First-principles data

According to r2SCAN, Sc6SbS5 (C2/m, #12) has a plasma frequency of 3.64 eV, a rms Fermi velocity of 4.50 ×10⁵ m/s, a resistivity times mean free path of 17.7 ×10⁻¹⁶ Ω m², a lowest plasma frequency of 3.08 eV, a highest plasma frequency of 3.92 eV and a resistivity times mean free path along best axis of 15.9 ×10⁻¹⁶ Ω m².
At the r2SCAN+U level, CsMo2O2(PO4)(P2O7) (P2/c, #13) shows a net moment of 0.0 μB/atom.
According to HSE06, La2Hf2O5Se2 (I4/mmm, #139) has a calculated band gap of 2.8 eV.
At the r2SCAN level, La5Zn2In5 (C2/m, #12) shows a field gradient Vzz (Zn) of 3.75 ×10²¹ V/m², a field gradient's asymmetry (Zn) of 0.44, a quadrupole coupling size (Zn) of 11.1 MHz and a highest NQR line (Zn) of 3.20 MHz.